crystal  system  method  remark  result
an isolated pair of neutral S and Sr atoms  lowest electronic state found, relative to the separate atoms  scalar-relativistic CCSD(T)  not checked against measurements  pair interaction energy at an interatomic distance of 0.5 Å 1196.3 eV; pair interaction energy at an interatomic distance of 0.6 Å 678.5 eV; pair interaction energy at an interatomic distance of 0.7 Å 422.9 eV; pair interaction energy at an interatomic distance of 0.8 Å 279.0 eV; pair interaction energy at an interatomic distance of 0.9 Å 187.3 eV; pair interaction energy at an interatomic distance of 1 Å 125.3 eV
Li + Ne system (two neutral atoms in free space)  lowest state found, referenced to the free atoms  scalar-relativistic r²SCAN  not checked against measurements  pair interaction energy at an interatomic distance of 1.2 Å 3.447 eV; pair interaction energy at an interatomic distance of 1.3 Å 2.100 eV; pair interaction energy at an interatomic distance of 1.4 Å 1.299 eV; pair interaction energy at an interatomic distance of 1.5 Å 0.825 eV; pair interaction energy at an interatomic distance of 1.6 Å 0.545 eV; pair interaction energy at an interatomic distance of 1.8 Å 0.279 eV
O + Tl system (two neutral atoms in free space)  lowest state found, referenced to the free atoms  scalar-relativistic CCSD(T)  not checked against measurements; lacks spin-orbit coupling, which matters here  pair interaction energy at an interatomic distance of 0.8 Å 196.8 eV; pair interaction energy at an interatomic distance of 0.9 Å 120.8 eV; pair interaction energy at an interatomic distance of 1 Å 74.75 eV; pair interaction energy at an interatomic distance of 1.1 Å 45.34 eV; pair interaction energy at an interatomic distance of 1.2 Å 26.52 eV; pair interaction energy at an interatomic distance of 1.3 Å 14.56 eV
He + Lu system (two neutral atoms in free space)  lowest state found, referenced to the free atoms  scalar-relativistic r²SCAN  not checked against measurements  pair interaction energy at an interatomic distance of 0.35 Å 649.1 eV; pair interaction energy at an interatomic distance of 0.4 Å 458.0 eV; pair interaction energy at an interatomic distance of 0.45 Å 330.4 eV; pair interaction energy at an interatomic distance of 0.5 Å 242.4 eV; pair interaction energy at an interatomic distance of 0.6 Å 136.6 eV; pair interaction energy at an interatomic distance of 0.7 Å 81.94 eV
Fe + Ga system (two neutral atoms in free space)  lowest state found, referenced to the free atoms  scalar-relativistic CCSD(T)  not checked against measurements  pair interaction energy at an interatomic distance of 0.25 Å 8520.8 eV; pair interaction energy at an interatomic distance of 0.3 Å 5529.6 eV; pair interaction energy at an interatomic distance of 0.35 Å 3799.8 eV; pair interaction energy at an interatomic distance of 0.7 Å 402.4 eV; pair interaction energy at an interatomic distance of 0.8 Å 248.3 eV; pair interaction energy at an interatomic distance of 0.9 Å 152.8 eV
Zn + Ga system (two neutral atoms in free space)  lowest state found, referenced to the free atoms  scalar-relativistic r²SCAN  not checked against measurements  pair interaction energy at an interatomic distance of 1.2 Å 38.58 eV; pair interaction energy at an interatomic distance of 1.3 Å 24.67 eV; pair interaction energy at an interatomic distance of 1.4 Å 16.04 eV; pair interaction energy at an interatomic distance of 1.5 Å 10.43 eV; pair interaction energy at an interatomic distance of 1.6 Å 6.654 eV; pair interaction energy at an interatomic distance of 1.8 Å 2.485 eV
Cu + Br system (two neutral atoms in free space)  lowest state found, referenced to the free atoms  scalar-relativistic Hartree-Fock  not checked against measurements  pair interaction energy at an interatomic distance of 0.6 Å 899.2 eV; pair interaction energy at an interatomic distance of 0.7 Å 526.8 eV; pair interaction energy at an interatomic distance of 0.8 Å 296.8 eV; pair interaction energy at an interatomic distance of 0.9 Å 170.6 eV; pair interaction energy at an interatomic distance of 1 Å 102.0 eV; pair interaction energy at an interatomic distance of 1.1 Å 62.87 eV
Cr + Ir system (two neutral atoms in free space)  lowest state found, referenced to the free atoms  scalar-relativistic MP2  not checked against measurements; lacks spin-orbit coupling, which matters here  pair interaction energy at an interatomic distance of 1 Å 132.2 eV; pair interaction energy at an interatomic distance of 1.1 Å 76.90 eV; pair interaction energy at an interatomic distance of 1.2 Å 43.05 eV; pair interaction energy at an interatomic distance of 1.8 Å -1.607 eV
Ti + Au system (two neutral atoms in free space)  lowest state found, referenced to the free atoms  scalar-relativistic CCSD(T)  not checked against measurements  pair interaction energy at an interatomic distance of 1 Å 157.2 eV; pair interaction energy at an interatomic distance of 1.1 Å 98.98 eV; pair interaction energy at an interatomic distance of 1.2 Å 62.84 eV; pair interaction energy at an interatomic distance of 1.3 Å 40.18 eV; pair interaction energy at an interatomic distance of 1.4 Å 25.53 eV; pair interaction energy at an interatomic distance of 1.5 Å 16.12 eV
Kr + Bi system (two neutral atoms in free space)  lowest state found, referenced to the free atoms  scalar-relativistic ωB97M-V  not checked against measurements  pair interaction energy at an interatomic distance of 0.8 Å 702.1 eV; pair interaction energy at an interatomic distance of 0.9 Å 438.1 eV; pair interaction energy at an interatomic distance of 1 Å 281.0 eV
Tc + In system (two neutral atoms in free space)  lowest state found, referenced to the free atoms  scalar-relativistic r²SCAN  not checked against measurements  pair interaction energy at an interatomic distance of 0.35 Å 8336.8 eV; pair interaction energy at an interatomic distance of 0.4 Å 5714.3 eV; pair interaction energy at an interatomic distance of 0.45 Å 4086.4 eV; pair interaction energy at an interatomic distance of 0.5 Å 3026.9 eV; pair interaction energy at an interatomic distance of 0.6 Å 1735.3 eV; pair interaction energy at an interatomic distance of 0.7 Å 1005.2 eV
an isolated pair of neutral B and Mg atoms  lowest electronic state found, relative to the separate atoms  scalar-relativistic LDA  not checked against measurements  pair interaction energy at an interatomic distance of 0.07 Å 7901.0 eV; pair interaction energy at an interatomic distance of 0.1 Å 4719.5 eV; pair interaction energy at an interatomic distance of 0.125 Å 3317.8 eV; pair interaction energy at an interatomic distance of 0.15 Å 2441.4 eV; pair interaction energy at an interatomic distance of 0.2 Å 1464.1 eV; pair interaction energy at an interatomic distance of 0.25 Å 976.0 eV
Ar + Cr system (two neutral atoms in free space)  lowest state found, referenced to the free atoms  scalar-relativistic MP2  not checked against measurements  pair interaction energy at an interatomic distance of 2 Å 1.755 eV; pair interaction energy at an interatomic distance of 2.2 Å 0.868 eV; pair interaction energy at an interatomic distance of 2.4 Å 0.465 eV; pair interaction energy at an interatomic distance of 2.6 Å 0.268 eV; pair interaction energy at an interatomic distance of 2.8 Å 0.159 eV; pair interaction energy at an interatomic distance of 3 Å 0.092 eV
an isolated pair of neutral Cs and Lu atoms  lowest electronic state found, relative to the separate atoms  scalar-relativistic CCSD(T)  not checked against measurements; less sure, as one determinant describes the pair poorly  pair interaction energy at an interatomic distance of 2.2 Å 4.734 eV
Co + Zn system (two neutral atoms in free space)  lowest state found, referenced to the free atoms  scalar-relativistic Hartree-Fock  not checked against measurements  pair interaction energy at an interatomic distance of 0.25 Å 8543.5 eV; pair interaction energy at an interatomic distance of 0.3 Å 5537.4 eV; pair interaction energy at an interatomic distance of 0.35 Å 3798.4 eV; pair interaction energy at an interatomic distance of 0.4 Å 2583.2 eV; pair interaction energy at an interatomic distance of 0.45 Å 1767.4 eV; pair interaction energy at an interatomic distance of 0.5 Å 1241.4 eV
an isolated pair of neutral Ge and Kr atoms  lowest electronic state found, relative to the separate atoms  scalar-relativistic r²SCAN  not checked against measurements  pair interaction energy at an interatomic distance of 1.2 Å 62.61 eV; pair interaction energy at an interatomic distance of 1.3 Å 42.53 eV; pair interaction energy at an interatomic distance of 1.4 Å 28.91 eV; pair interaction energy at an interatomic distance of 1.5 Å 19.65 eV; pair interaction energy at an interatomic distance of 1.6 Å 13.35 eV; pair interaction energy at an interatomic distance of 1.8 Å 6.130 eV